DFT results

| compound | space group | method | change of the gap with temperature near 300 K at a fixed lattice, with r2SCAN's phonons [meV/K] |
|---|---|---|---|
| KNaS2 | P63/mmc | r²SCAN | -0.792 |